| formula | symmetry | method | result |
|---|---|---|---|
| BaPd$_{2}$Ge$_{3}$ | Cmcm | r2SCAN | reflectance (λ = 450 nm) 46 %; reflectance (λ = 550 nm) 52 %; reflectance (λ = 633 nm) 55 %; reflectance (λ = 650 nm) 56 % |
| okayamalite (Ca$_{2}$SiB$_{2}$O$_{7}$) | - | r2SCAN | B$_{0}$ 155 GPa |
| half-Heusler HfIrBi | F$\bar{4}$3m | HSE06 | calculated minimum vertical gap between the valence and conduction bands 0.06 eV; calculated E$_{g}$ (with SOC) 0.00 eV |
| strontium molybdenum trioxide (SrMoO$_{3}$) | P4/mmm | r2SCAN+U | Fermi-level DOS projected onto Sr 4d orbitals (per eV per Sr atom) 0.021; Fermi-level DOS projected onto Mo 4d orbitals (per eV per Mo atom) 0.44; Fermi-level DOS projected onto O 2p orbitals (per eV per O atom) 0.073 |